Simulation summary

Calculations on the ligand transfer Cl* + HCOOH → HCOO* + HCl, which hands HCOO to the added Co atom (originally bonded to 4 Cl) on CoCl2(10-14) + 1 CoCl2 unit (surface unit cell of 1.49 nm²) with transition-state theory on HSE06-D3(BJ)//r2SCAN+rVV10 (remark: r2SCAN+rVV10 missed its lab check on barriers; a lower path may exist; the products lie above the transition state; the saddle may be that of another motion) yield a log10 of the rate of crossing the barrier in s⁻¹ (from the gas at 1 Torr, per free site, 250 °C) of 2.9, a log10 of the rate of crossing the barrier in s⁻¹ (from the gas at 1 Torr, per free site, 350 °C) of 2.7, a log10 of the rate constant of crossing the barrier in s⁻¹ (from the adsorbed state, 150 °C) of 1.3, a log10 of the rate constant of crossing the barrier in s⁻¹ (from the adsorbed state, 250 °C) of 3.7 and a log10 of the rate constant of crossing the barrier in s⁻¹ (from the adsorbed state, 350 °C) of 5.3.

With HSE06 on r2SCAN+rVV10 geometries, we obtain for layered hexagonal (held flat) GaN with Zn on 37.5% of the cation sites and W on 12.5% of the cation sites (stress-free, one quasi-random Ga24Zn18W6N48 cell) (remark: not checked against measurements; an electronic state is unsure) a highest filled level relative to the wurtzite phase's (aligned at the anions) of -0.35 eV and a lowest empty level relative to the wurtzite phase's (aligned at the anions) of -0.24 eV.

Calculations on the reaction Si2H6* → 2 SiH3* on Co/Si-terminated CoSi(100) precovered with 2.6 acac per nm² (1.56 nm² cell, acac: acetylacetonate) with RPBE//rev-vdW-DF2 (remark: the surface itself rearranges; the layer rearranges into a higher form than its reference, and a lower one may exist; it may split as it lands; the barrier may be too high, as the path starts above the reactants' lowest state; the reactant is unbound in this method, so this means little) yield an activation barrier from the adsorbed reactant of 0.71 eV.

Calculations on P on Si's site next to a vacancy of Si in 4H-SiC in P63mc (4H polytype, charge -3, Cs symmetry, local vibrational mode: the 2nd highest of 3 found about its light atoms, mostly of atoms other than the defect's P, in a phonon gap) with DFT-r2SCAN (remark: its lab check passed, but had no case like this; the defect has a further local mode, which wasn't calculated) yield a harmonic wavenumber of 701 cm-1 and a harmonic wavenumber (¹³C in place of ¹²C at a C 1.85 Å from the defect's P) of 684 cm-1.

With DD-PBE0 on HSE06 geometries, we obtain for a substitutional Si impurity at the Al site paired with a substitutional Ge impurity at the Al site in sapphire (Al2O3) (charge +1, spin 1/2, about C1 symmetry, nucleus: O with 3 Al at 1.85 to 1.98 Å and 1 Ge at 1.95 Å, 1.95 Å from the atom with the most spin) (remark: this charge is never the stable one) an isotropic ¹⁷O hyperfine coupling a of -154 MHz, an axial ¹⁷O hyperfine coupling b (A∥ = a + 2b) of -21.6 MHz, a quadrupole coupling eQVzz/h of ¹⁷O of 2.78 MHz and a net spin on the atom (in its Voronoi cell) of 0.128 electrons.

Calculations on a Si atom (bonded to 4 F) of intact adsorbed SiF4 on monoclinic HfO2(-111) fluorinated to 18.3 F atoms/nm² (surface coverage 0.76 nm⁻²) with HSE06 ΔSCF on r2SCAN+rVV10 geometries (remark: its lab check passed, but had no case like this; the surface is metastable, as it has a lower form) yield a core-level Si 2p3/2 binding energy (from the vacuum level of the adsorbate-free surface, calibrated to one measured line) of 111.72 eV.

With r2SCAN+rVV10, we obtain for a free-standing (100) film of 6 cation layers cut from polar orthorhombic (Pca21) HfO2 (polar axis c, 1×2 cell, bare, doped with 2 Sm for Hf and 1 O vacancy per 51 Å² cell, dopants in the outermost cation layer) (remark: not checked against measurements; the doped film is only metastable) a mean effective coordination number of Sm of 4.85, a mean bond length of Sm of 2.299 Å, a mean Bader charge of Sm of 2.13 e, a shortest distance from Sm to Sm of 4.43 Å, a shortest distance from Sm to O vacancy of 2.45 Å and a mean change in the bond vectors far from the dopants of 0.02 Å.

Calculations on C on O's site next to La on Hf's site in HfZrO4 in Pc (polar orthorhombic phase, Hf and Zr in alternate (001) planes, charge -1, on the O site with 2 Hf at 2.12 to 2.24 Å and 2 Zr at 2.15 to 2.26 Å) with DFT-r2SCAN yield a Bader charge of O (mean over 2 atoms 2.4 Å from the defect's centre) of -1.33 e, a Bader charge of Hf (one atom 2.6 Å from the defect's centre) of 2.50 e, a Bader charge of Zr (one atom 2.6 Å from the defect's centre) of 2.49 e, a Bader charge of O (one atom 2.7 Å from the defect's centre, the lower in value of 2 sorts there) of -1.30 e, a Bader charge of O (one atom 2.7 Å from the defect's centre, the higher in value of 2 sorts there) of -1.21 e and a Bader charge of O (one atom 2.8 Å from the defect's centre) of -1.36 e.

With DFT-PBEsol, we obtain for manganese substituting for ruthenium at the Σ9 (221)[1-10] symmetric tilt grain boundary in CsCl-type RuAl (0.80 nm² per solute atom) (remark: not checked against measurements; the fracture surfaces are metastable) a Rice-Wang change in the work of separation per solute atom (negative if embrittling) (solute at its most stable site on either fracture surface) of -0.93 eV.

Calculations on H diffusion along the (11-21)[1-100] symmetric tilt grain boundary in hcp Ru with RPBE (remark: the same calculation in r2SCAN missed its lab check) yield a migration barrier of the interstitial H (along [1-100]) of 0.46 eV and a migration barrier of the interstitial H (along [11-2-6]) of 0.46 eV.

Calculations on Rh on In's site in ZnInGaO4 in R3m (ordered model, neutral, 1e20 defects/cm³) with HSE06 (partly with r2SCAN force constants) + T-matrix and Boltzmann transport (remark: the same calculation in r2SCAN missed its lab check; the real, disordered material conducts heat much less well) yield a mean phonon-defect scattering rate from the force-constant change alone (0.5 THz) of 0.0040 ns⁻¹, a mean phonon-defect scattering rate from the force-constant change alone (1 THz) of 0.060 ns⁻¹, a mean phonon-defect scattering rate from the force-constant change alone (1.5 THz) of 0.31 ns⁻¹, a mean phonon-defect scattering rate from the force-constant change alone (2 THz) of 0.93 ns⁻¹, a mean phonon-defect scattering rate from the force-constant change alone (3 THz) of 33 ns⁻¹ and a mean phonon-defect scattering rate from the force-constant change alone (4 THz) of 26 ns⁻¹.

With r2SCAN+rVV10, we obtain for the etch step (*N)SiF3 + Cl(g) → *N• + SiClF3(g) (Cl• breaking the last Si-N back bond, from the Si side; once the site has reacted with 2 HF) on amorphous Si3N4 with 4.3 F and 4.3 NH per nm² (at a site where one Si atom starts bonded to F at 1.57, F at 1.58, F at 1.58, N at 1.67 Å, 1.16 nm² cell) (remark: not checked against measurements; its edge-sharing tetrahedra may be unusually reactive; one patch of a glass that a learned potential made; one site of one small amorphous model; the product is barely a minimum; the surface is metastable, as it has a lower form; without the halogen atom's spin-orbit coupling) a reaction energy (from the separated reactants to the adsorbed products, before desorption) of -0.14 eV.

With HSE06 ΔSCF on r2SCAN+rVV10 geometries, we obtain for an S atom (in F4S, which has no bond to the surface; bonded to 4 F) of reacted SF6 (split into F4S (with no bond to the surface) and 2 × F (on Si)) on F-covered Si(100)-p(2×1) with all dimers doubly occupied (one F per dimer Si) (surface coverage 0.85 nm⁻²) (remark: its lab check passed, but had no case like this; other products may be lower; less sure, as electrons probably drifted into a level that the hole pulls down; a charge-transfer final state, so the main line may lie higher) a core-level S 2p3/2 binding energy (from the vacuum level of the adsorbate-free surface, calibrated to one measured line) of 176.12 eV.

With transition-state theory on r2SCAN+rVV10, we obtain for the reaction O-BCl2* + H2O2 → O-BCl(OOH)* + HCl (co-reactant's ligand exchange; following O-H* + BCl3 → O-BCl2* + HCl; the grafted B is bonded to one O of the surface) on α-cristobalite SiO2(101) with 4.9 single silanols per nm² (1.63 nm² cell) (remark: this method missed its lab check on barriers; the products lie above the transition state) a log10 of the rate of crossing the barrier in s⁻¹ (from the gas at 1 Torr, per free site, 400 °C) of 4.2, a log10 of the rate constant of crossing the barrier in s⁻¹ (from the adsorbed state, 100 °C) of 9.5, a log10 of the rate constant of crossing the barrier in s⁻¹ (from the adsorbed state, 200 °C) of 10.1, a log10 of the rate constant of crossing the barrier in s⁻¹ (from the adsorbed state, 300 °C) of 10.5 and a log10 of the rate constant of crossing the barrier in s⁻¹ (from the adsorbed state, 400 °C) of 10.7.

With DFT-r2SCAN, we obtain for the bound vacancy–bromine pair in Pt in Fm-3m, No. 225 (remark: not checked against measurements; run without spin, though r2SCAN would give the crystal moments; the small cell strains the interstitial, raising its energy) a log10 of the vacancies per host atom needed to trap half of the Br (100 °C) of -62.3, a log10 of the vacancies per host atom needed to trap half of the Br (400 °C) of -35.3 and a log10 of the vacancies per host atom needed to trap half of the Br (800 °C) of -22.8.

With rev-vdW-DF2, we obtain for bilayer ZnBr2 on PtSe2 (CdI2-type, parallel, AbC BcA) (bottom-up stacking notation, uppercase anions, strained into a commensurate 1×1 cell) (remark: not checked against measurements; sensitive to the choice of valence shells) an energy relative to AbC AbC stacking of -0.98 meV per unit cell and an interlayer spacing between the facing atomic planes of 3.158 Å.